YMnO3 (space group P63/mmc) (on the lattice of ScMnO3) was studied in GGA-PBE, where its magnetic moment per atom equals 0.8 μB per atom. Experimentally, YMnO3 (hexagonal, P63cm) has a saturation moment per atom of 0.04 μB (in a saturating field, average per Mn over oxygen-deficient strained film on Al2O3 with coexisting ferromagnetic and antiferromagnetic regions, SQUID magnetometry). Within DFT-LDA, cubic perovskite magnesium metastannate is found to have a G<sub>Hill</sub> of 75.07 GPa, a VRH Young's modulus of 197.6 GPa, a C11 of 340.1 GPa, a C12 of 98.16 GPa and a C44 of 54.00 GPa. Within GGA-PBEsol, InTlTe (space group Pnma, #62) is found to have an average volume per atom of 29 Å3/atom. Within MACE-MPA-0 (machine-learned potential), RuNiGeSi (space group P4mm, #99) is found to have a formation energy of -0.3 eV/atom.